monoclinic Sn3Pb3SeTe5(110) (P2/m) (11.6 Å thick layer) was studied in r2SCAN, where its E_vac − E_VBM equals 4.45 eV. Within PBEsol, the (110) surface of CdGeN2 (I-42d) (8.6 Å film) is found to have an E_vac − E_VBM of 5.63 eV. A (010)-oriented surface of orthorhombic barium zinc antimonide (BaZn2Sb2) (Pnma) (6.7 Å thick layer) was studied in PBEsol, where its E_vac − E_VBM equals 4.00 eV. monoclinic Cd2Cs2OSe2(010) (C2/m) (8.7 Å thick layer) was studied in HISS+SOC, where its E_vac − E_VBM equals 5.08 eV. A (001) film of AgBS2 (about 9 Å thick (on the ordered crystal's own axes)) was studied in HSE06, where its E_vac − E_VBM equals 6.63 eV. Within r2SCAN, rhombohedral ordered Cd0.75Zn0.25S(11-20) (R3m) (4.0 Å thick layer) is found to have an E_vac − E_VBM of 6.27 eV. monoclinic Ga4InAs4Sb(010) (Cm) (4.1 Å thick layer) was studied in HISS, where its E_vac − E_VBM equals 5.75 eV. trigonal GaBaGeH(11-20) (P3m1) (4.3 Å thick layer) was studied in LDA, where its E_vac − E_VBM equals 3.51 eV. Within HSE06, a thin film exposing the (010) face of calcium oxide (CaO3) (approximately 9 Å thick) is found to have an E_vac − E_VBM of 6.20 eV. Ruddlesden-Popper Cd2Rb3Cl7(100) (7.8 Å thick layer) was studied in r²SCAN+D4, where its E_vac − E_VBM equals 6.34 eV. Within HSE06, trigonal AlSiO3(10-10) (P-31m) (16.4 Å thick layer) is found to have an E_vac − E_VBM of 6.71 eV. orthorhombic ordered AgCl0.5Br0.5(110) (Fmm2) (8.1 Å thick layer) was studied in TASK, where its E_vac − E_VBM equals 6.01 eV. Within HSE12, a sheet of ZnIn2S4 (R3m) (1 layer) (remark: doubtful) is found to have an E_vac − E_VBM of 4.13 eV. A (110) film of RaTe (about 13 Å thick, with Sr for the outermost Ra) was studied in HSE06, where its E_vac − E_VBM equals 4.65 eV. Within r2SCAN, a (100)-oriented surface of monoclinic indium gallium telluride (InGaTe3) (C2) (19.1 Å thick layer) (remark: doubtful: the cell's symmetry or starting geometry may have kept it from a lower structure) is found to have an E_vac − E_VBM of 5.42 eV. tetragonal SnZn2GeAs4(100) (I-4) (8.6 Å thick layer) was studied in BEEF-vdW, where its E_vac − E_VBM equals 5.12 eV.